First-principles data

With PET-MAD-S 1.6+D3(BJ) (machine-learned potential), we obtain for monoclinic GaAlIn4P2As4 (space group Cm) ((001)-plane biaxial strain: +1.5%) a wavenumber of the lowest-lying optical phonon at the Brillouin zone centre (negative if imaginary) of 45.68 cm⁻¹.
With r²SCAN, we obtain for tetragonal Sc2AgAsSe2 (space group I-4m2) (remark: doubtful) a wavenumber of the lowest-lying optical phonon at the Brillouin zone centre (negative if imaginary) of 28.67 cm⁻¹.
With WC, we obtain for cooperite (platinous sulfide) a wavenumber of the lowest-lying optical phonon at the Brillouin zone centre (negative if imaginary) of 105.4 cm⁻¹.
With MACE-MPA-0 (machine-learned potential), we obtain for tetragonal Sc2Sr3O5S (space group P4/mmm) a wavenumber of the lowest-lying optical phonon at the Brillouin zone centre (negative if imaginary) of -39.03 cm⁻¹.
Calculations on hexagonal Mo2CSi (space group P6_3/mmc) (at the lattice parameters of Ti2CSi) with GGA-PBEsol yield a wavenumber of the lowest-lying optical phonon at the Brillouin zone centre (negative if imaginary) of 69.64 cm⁻¹.
Calculations on monoclinic MoCaPb2O6 (space group C2/m) with HISS yield a wavenumber of the lowest-lying optical phonon at the Brillouin zone centre (negative if imaginary) of -55.64 cm⁻¹.
With GGA-PBEsol, we obtain for β-Si3N4 (space group P63/m) a wavenumber of the lowest-lying optical phonon at the Brillouin zone centre (negative if imaginary) of 173.9 cm⁻¹.
With PET-OMat-S (machine-learned potential), we obtain for orthorhombic AlIn3P3Sb (space group Pmm2) a wavenumber of the lowest-lying optical phonon at the Brillouin zone centre (negative if imaginary) of 59.56 cm⁻¹.